Calculated properties

monoclinic ZrO2(-111) hydroxylated to 4.5 bridged OH groups/nm², C atom (bonded to 3 H and C) of intact adsorbed EtOH, adsorbed at a surface density of 0.75 × 10¹⁴ per cm² | r²SCAN ΔSCF on r²SCAN+rVV10 geometries (remark: its lab check passed, but had no case like this; a bond of the surface opens) | C 1s XPS binding energy referred to the vacuum level of the surface before adsorption and calibrated to a single measured peak 290.09 eV
*SiFI3 → *SiFI2 + *I on t-MoSi2(112) (tetragonal phase, Si-terminated) | r²SCAN+rVV10//rev-vdW-DF2 (remark: the same calculation in rev-vdW-DF2 missed its lab check; an adsorbate has partly split) | reaction barrier measured from the adsorbed reactant 0.01 eV
ZnGaInO4 [P2/m, #10], lithium replacing zinc, ordered cation arrangement, net magnetization 1 μB (q = 0), 0 μB (q = -1) | DD-r²SCAN | ε(0/−) − Ev 1.29 eV | Ec − ε(0/−) 2.79 eV
wurtzite GaN [P63mc, #186], defect pair of silicon replacing gallium and an interstitial hydrogen atom, charge 0, Cs symmetry, local vibrational mode: the 5th highest of 11 | DFT (r2SCAN) (remark: may lie within the host's longitudinal optical band) | ²⁸Si→³⁰Si isotope shift of the harmonic frequency for the defect's Si atom -5.0 cm^-1 | Δω_harm (¹⁴N → ¹⁵N at an N site 1.82 Å from the defect Si) -3.6 cm^-1
zinc-blende SiGe [F-43m, #216], defect pair of an interstitial fluorine atom and an interstitial hydrogen atom, an ordered alloy, charge 0, C3v symmetry, local vibrational mode: the highest of 5, mainly a stretch of Ge-H | PBEsol at r²SCAN's lattice (remark: rough, as the stretch pulls hard on its neighbours) | harmonic mode frequency ω (64-site supercell, Brillouin zone sampled at one point) 1929 cm^-1
a-In-Ga-O (cation ratio In:Ga = 2:1), O atom (bonded to 3 In; 3.02 Å from the defect) at interstitial H (charge -1; as H on metal; nearest metals In at 1.9 Å, Ga at 2.4 Å, In at 2.6 Å, Ga at 2.9 Å and In at 3.0 Å) | HSE06 on r²SCAN geometries (remark: such values missed their lab check; a learned potential made the glass; usually not the lowest form at this charge) | ¹⁷O quadrupolar coupling constant C_Q -2.48 MHz
single gas-phase pair of neutral Na and Co atoms, lowest-energy state found, with respect to the isolated atoms | scalar-relativistic PBE0 (remark: not checked against measurements) | interaction potential at an internuclear distance of 0.45 Å 799.3 eV | interaction potential at an internuclear distance of 0.5 Å 580.0 eV | interaction potential at an internuclear distance of 0.6 Å 328.3 eV | interaction potential at an internuclear distance of 0.7 Å 200.2 eV | interaction potential at an internuclear distance of 0.8 Å 126.0 eV | interaction potential at an internuclear distance of 0.9 Å 78.58 eV
benzene adsorbed on bare Ru(0001), coverage 0.99 per nm², intact | r²SCAN+rVV10 | adsorbate net charge from Bader analysis -0.39 e | adsorption-induced work function change -1.04 eV